Calculated properties

P63/mmc BN(0001) on Im-3m Mo(111) / r²SCAN+rVV10 (remark: an idealized interface; this method failed its lab check) / static (relaxed-ion) inverse interfacial capacitance -2.9 m²/F / static EOT adder with relaxed ions -1.0 angstrom